Calculated properties

compound & system & theory & remark & result \\
\hline
α-cristobalite SiO2(101) with 4.9 single silanols per nm² & etch step (*NH)(*O)2SiF + CH3F(g) → (*NH)(*O)SiF2 + *OCH3 (CH3F breaking the Si-O back bond; NH in place of one of the site's O neighbours), 1.63 nm² cell & r2SCAN+rVV10 & this method missed its lab check on barriers & activation barrier (from the adsorbed state) 3.30 eV; transition-state energy (relative to the separated reactants) 2.84 eV; reverse barrier 1.85 eV \\
Si(111), with one H on each top Si atom & etch step (*Si)SiF3 + HF(g) → *SiH + SiF4(g) (HF breaking the last Si-Si back bond; once the site has reacted with 2 HF), 1.15 nm² cell & RPBE//r2SCAN+rVV10 & r2SCAN+rVV10 missed its lab check on barriers & activation barrier (from the adsorbed state) 1.80 eV; transition-state energy (relative to the separated reactants) 1.77 eV; reverse barrier (from the adsorbed products) 3.54 eV \\